gaseous Si(OH)3(OEt)⁺, doublet, cation of: ethoxytrihydroxysilane | ωB97X-D3(BJ) | Hirshfeld charge on Si 0.66 e | Hirshfeld partial charge of each hydroxide ligand -0.06 e | net charge on the OC2H5 ligand from Hirshfeld population analysis 0.52 e | net Hirshfeld spin population at the Si site 0.02 | minimum Hirshfeld spin population on an OH ligand 0.00 | highest Hirshfeld fragment spin population among the hydroxido ligands 0.01
gaseous SiF2ClI⁺, doublet, cation of: chlorodifluoroiodosilane | ωB97X-D3(BJ) | Hirshfeld charge on Si 0.58 e | net charge on each F atom from Hirshfeld population analysis -0.13 e | Hirshfeld charge on Cl 0.07 e | Hirshfeld charge on I 0.61 e | net Hirshfeld spin population at the Si site 0.02 | Hirshfeld spin population ρ_spin of each F 0.00
gaseous SiMe3(StBu), name: (tert-butanethiolato)trimethylsilane | ωB97X-D3(BJ) | Hirshfeld charge on Si 0.35 e | Hirshfeld charge on each CH3 ligand -0.09 e | Hirshfeld charge on the tert-butanethiolato ligand -0.09 e
gaseous SiH3(vinyl)⁺, doublet, cation of: vinylsilane | ωB97X-D3(BJ) | Hirshfeld charge on Si 0.46 e | q_Hirshfeld of each terminal H on the central Si -0.01 e | Hirshfeld (stockholder) charge on the ethenyl ligand 0.58 e | net Hirshfeld spin population at the Si site 0.07 | lowest Hirshfeld atomic spin population of any monatomic H ligand on the central Si 0.00 | maximum Hirshfeld spin population on a single terminal H atom bonded to the central Si 0.05
gaseous SiHBrI2⁺, doublet, rearranged, cation of: bromodiiodosilane | ωB97X-D3(BJ) | Hirshfeld charge on Si 0.32 e | Hirshfeld charge on H 0.00 e | Hirshfeld charge on Br 0.07 e | net charge on each I atom from Hirshfeld population analysis 0.30 e | net Hirshfeld spin population at the Si site 0.01 | net Hirshfeld spin population at the H site 0.00
gaseous SiBr(NMe2)3⁺, doublet, cation of: bromotris(dimethylamino)silane | ωB97X-D3(BJ) | Hirshfeld charge on Si 0.45 e | Hirshfeld charge on Br -0.01 e | minimum Hirshfeld charge of any NMe2 ligand 0.05 e | maximum Hirshfeld charge among the dimethylamido ligands 0.26 e | net Hirshfeld spin population at the Si site 0.01 | net Hirshfeld spin population at the Br site 0.00
gaseous SiFClBr2⁺, doublet, cation of: dibromochlorofluorosilane | ωB97X-D3(BJ) | Hirshfeld charge on Si 0.49 e | Hirshfeld charge on F -0.12 e | Hirshfeld charge on Cl 0.07 e | net charge on each Br atom from Hirshfeld population analysis 0.28 e | net Hirshfeld spin population at the Si site 0.01 | net Hirshfeld spin population at the F site 0.00
gaseous Si(tBu)F3⁺, doublet, cation of: (tert-butyl)trifluorosilane | ωB97X-D3(BJ) | Hirshfeld charge on Si 0.72 e | Hirshfeld charge on the tert-butyl group 0.65 e | net charge on each F atom from Hirshfeld population analysis -0.12 e | net Hirshfeld spin population at the Si site 0.19 | Hirshfeld spin population on the tert-butyl ligand 0.73 | Hirshfeld spin population ρ_spin of each F 0.03